Computed values

Task: estimate the rev-vdW-DF2 result for CHCHC adsorbed on Si-terminated NiSi2(111).
Answer: shortest C–Si bond length between adsorbate and surface 1.86 angstrom, shortest C–Ni bond length between adsorbate and surface 2.04 angstrom, maximum C-C bond length within the adsorbate 1.47 angstrom and length of the longest C-H bond within the adsorbed species 1.10 angstrom

Task: estimate the rev-vdW-DF2 result for adsorbed CH3C on Co/Si-terminated CoSi2(110).
Answer: shortest C–Si bond length between adsorbate and surface 1.88 angstrom, shortest C–Co bond length between adsorbate and surface 2.08 angstrom, C–C bond distance in the adsorbate 1.53 angstrom and C–H bond distance in the adsorbate 1.10 angstrom

Task: estimate the rev-vdW-DF2 result for CH2 on the Mo/Si-terminated (110) surface of tetragonal MoSi2.
Answer: shortest C–Si bond length between adsorbate and surface 1.94 angstrom, shortest C–Mo bond length between adsorbate and surface 2.41 angstrom, shortest H–Mo bond length between adsorbate and surface 2.00 angstrom and length of the longest C-H bond within the adsorbed species 1.19 angstrom

Q: What does rev-vdW-DF2 give for cyclo-[CCHCHCHCH] on Si-terminated TaSi2(10-12)?
A: The shortest C–Si bond length between adsorbate and surface is 1.87 angstrom, the shortest C–Ta bond length between adsorbate and surface is 2.58 angstrom, the maximum C-C bond length within the adsorbate is 1.51 angstrom and the C–H bond distance in the adsorbate is 1.09 angstrom.

Task: estimate the rev-vdW-DF2 result for CHC adsorbed on the NiSi (010) facet terminated by nickel and silicon (b axis shortest, c axis longest).
Answer: shortest C–Si bond length between adsorbate and surface 1.91 angstrom, shortest C–Ni bond length between adsorbate and surface 2.11 angstrom, C–C bond distance in the adsorbate 1.45 angstrom and C–H bond distance in the adsorbate 1.10 angstrom

Task: estimate the rev-vdW-DF2 result for CH3 adsorbed on Si/Ti-terminated C54-TiSi2(131) (axes a < b < c).
Answer: shortest C–Si bond length between adsorbate and surface 1.93 angstrom and length of the longest C-H bond within the adsorbed species 1.13 angstrom

Task: estimate the rev-vdW-DF2 result for CH2CCHCH adsorbed at the (011) face of PtSi with Si termination (axis convention b < a < c).
Answer: shortest C–Si bond length between adsorbate and surface 1.86 angstrom, length of the longest C-H bond within the adsorbed species 1.10 angstrom and maximum C-C bond length within the adsorbate 1.47 angstrom

Q: What does rev-vdW-DF2 give for CH2CHCHC(ads) on NbSi2(10-12) with Si termination?
A: The shortest C–Si bond length between adsorbate and surface is 1.82 angstrom, the shortest C–Nb bond length between adsorbate and surface is 2.20 angstrom, the maximum C-C bond length within the adsorbate is 1.49 angstrom and the length of the longest C-H bond within the adsorbed species is 1.10 angstrom.

Q: What does r2SCAN+rVV10 give for hexafluoroacetylacetone (enol) adsorbed on bare Si(100), with buckled dimers (p(2×2)) (molecularly adsorbed at 0.85 per nm²)?
A: The shortest bond from adsorbate C to surface Si is 1.95 angstrom, the shortest bond from adsorbate O to surface Si is 1.70 angstrom, the largest change in d(C–C) from the free to the adsorbed molecule is 0.137 angstrom, the largest Δr(C–O) upon adsorption is 0.129 angstrom and the largest Δr(O–H) upon adsorption is -0.045 angstrom.

Q: What does rev-vdW-DF2 give for CH3CHCH adsorbed on Si-terminated IrSi(011) (axes b < a < c)?
A: The shortest C–Si bond length between adsorbate and surface is 1.87 angstrom, the shortest C–Ir bond length between adsorbate and surface is 2.20 angstrom, the C–H bond distance in the adsorbate is 1.10 angstrom and the maximum C-C bond length within the adsorbate is 1.54 angstrom.